First-principles data

C9H11CuNO3 (P-1, no. 2)
functional: HSE06
computed direct gap Eg^dir: 4.16 eV